Computed values

PBEsol gives a neutral oxygen vacancy (next to 1 Fe) in Sr$_2$FeO$_3$F (I4mm) (28-atom host supercell) (remark: doubtful: the moment doesn't fit the electron count, so bands are partly filled on this k-mesh) a cell spin magnetic moment of 1.111 Bohr magnetons and a largest local magnetic moment (spin contribution) of 3.157 Bohr magnetons. PBEsol gives Zn substituting for Fe (13-fold site) in Fe5Al8 (I-43m) (1 in 10) a density of electronic states g(E) within roughly 0.4 eV on either side of the Fermi level of 0.554 states/eV per atom, a spin polarisation of the electronic states near the Fermi level of -42.89 %, a cell spin magnetic moment of 10.61 Bohr magnetons and a largest local magnetic moment (spin contribution) of 1.809 Bohr magnetons. BEEF-vdW gives the (100) face of WRh$_2$Co (Ama2) (8.5 Å slab) a net magnetic moment μ of 0.2 μB per atom. r2SCAN predicts that oxygen replacing nitrogen (site 2 of 7) in YSc$_5$AlN$_7$ (Cm) (substituted fraction x = 1/14) has a cell parameter a of 13.81 angstrom, a b-axis length of 3.196 angstrom, a cell parameter along the c axis of 7.810 angstrom, a mean dopant–neighbour distance over the 6 closest atoms of 2.294 angstrom and a change in cell volume per atom of -0.271 %. r2SCAN predicts that a neutral Ca vacancy (next to 3 Ca, 1 La and 12 Ni) in Ca3LaNi8 (R3m) (36-atom cell, from the pure elements) has a defect formation enthalpy ΔH$_f$ of 0.7 eV. vdW-DF3-opt1 gives the (010) face of LaCuO$_3$ (Pbcm) (19.0 Å slab) an IP of 5.0 eV. PET-OMat-S (machine-learned potential) predicts that the (001) face of MnNi$_5$Zn$_6$ (Immm) (5.6 Å slab) has a γ$_{surf}$ of 1.5 J/m². TPSS predicts that gallium replacing arsenic in Ti$_4$As$_3$ (I$\bar{4}$3d) (substituted fraction x = 1/12) has a density of electronic states g(E) within roughly 0.4 eV on either side of the Fermi level of 0.745 states/eV per atom. SevenNet-l3i5 (machine-learned potential) gives the (11$\bar{2}$0) face of GdCuO$_2$ (R$\bar{3}$m) (7.2 Å slab) a γ$_{surf}$ of 0.8 J/m². PBEsol predicts that a neutral As-on-Mo antisite (site 3 of 3) in WMo3P6As2 (Cm) (36-atom cell, from the pure elements) has a defect formation enthalpy ΔH$_f$ of 4.0 eV. WC gives LiCd$_2$ScTe$_4$ (Fmm2) a calculated electronic band gap of 1.6 eV. LDA gives a neutral phosphorus vacancy in rock-salt ScP (Fm$\bar{3}$m) (32-atom host supercell) a density of electronic states g(E) within roughly 0.4 eV on either side of the Fermi level of 0.252 states/eV per atom. HISS predicts that the (100) face of BeZnGe$_2$As$_4$ (I$\bar{4}$2m) (5.5 Å slab) (remark: doubtful: it includes the strain energy of another functional's geometry) has a γ$_{surf}$ of 1.1 J/m². MACE-MPA-0 (machine-learned potential) predicts that Zn$_4$Ge$_4$Te$_3$Se (P3m1) has a formation energy of 0.0 eV/atom. optB86b-vdW predicts that the (100) face of V$_2$Al$_3$ (P4/m) (9.0 Å slab) has a work function of 4.1 eV. TPSSh predicts that a neutral tantalum vacancy in Ta$_2$O$_5$ (Cmcm) (42-atom host supercell) (remark: doubtful) has a calculated widest gap in the density of states around E$_F$ of 1.762 eV. Experiment gives undoped Ta2O5 (phase not stated) a band gap of 3.9 eV.